Simulation summary

Calculations on zirconium incorporated on the yttrium sublattice in Y₂Pt₃Cu in P6₃/mmc (substituted fraction x = 1/12) with PET-OMat-S (machine-learned potential) yield a substitution energy of 0.77 eV. With LDA, we obtain for iodine incorporated on the sulfur sublattice (site 3 of 4) in RbNbS₃ in Cm (substituted fraction x = 1/18) (remark: doubtful: it includes the strain energy of another functional's geometry) a substitution energy of -0.08 eV. Calculations on gold incorporated on the platinum sublattice in Pt₂NiZn in I4/mmm (substituted fraction x = 1/16) with MACE-MPA-0 (machine-learned potential) yield a substitution energy of 0.45 eV. Calculations on germanium incorporated on the arsenic sublattice (site 1 of 2) in In₂Ga₂PAs₃ in C2 (substituted fraction x = 1/12) with r²SCAN+SOC yield a substitution energy of 1.47 eV. With AM05, we obtain for magnesium incorporated on the scandium sublattice (site 4 of 4) in Sc₄GaAl₃N₈ in Cm (substituted fraction x = 1/8) (remark: doubtful: it includes the strain energy of another functional's geometry) a substitution energy of 3.46 eV. With SevenNet-l3i5 (machine-learned potential), we obtain for phosphorus incorporated on the nitrogen sublattice (site 1 of 3) in Al₅BN₃As₃ in P3m1 (substituted fraction x = 1/12) (remark: doubtful: it relaxed to a cell whose proportions differ from the given one's by over 8%) a substitution energy of 1.26 eV. With LDA, we obtain for Hg substituting for Cu in CuInTe2 in I-42d (1 in 10) (remark: doubtful: it includes the strain energy of another functional's geometry) a substitution energy of 0.30 eV. With r2SCAN, we obtain for gold incorporated on the cobalt sublattice in FeCoHfSi₂ in I4̄m2 (substituted fraction x = 1/5) a substitution energy of 1.58 eV. With optB88-vdW, we obtain for iodine incorporated on the tellurium sublattice (site 1 of 2) in Cu₂CdGeSTe₃ in Cm (substituted fraction x = 1/12) (remark: doubtful: it includes the strain energy of another functional's geometry) a substitution energy of -0.10 eV. With vdW-DF2, we obtain for phosphorus incorporated on the bismuth sublattice (site 2 of 2) in La₆As₂SbBi₃ in P1̄ (substituted fraction x = 1/9) (remark: doubtful: it includes the strain energy of another functional's geometry) a substitution energy of -0.88 eV. Calculations on bismuth incorporated on the zinc sublattice in Hg₃ZnS₂Se₂ in Cmm2 (substituted fraction x = 1/4) with r2SCAN (remark: doubtful) yield a substitution energy of 2.13 eV. Calculations on phosphorus incorporated on the arsenic sublattice (site 5 of 7) in InGa₆As₇ in Cm (substituted fraction x = 1/21) with LDA (remark: doubtful: it includes the strain energy of another functional's geometry) yield a substitution energy of -0.11 eV.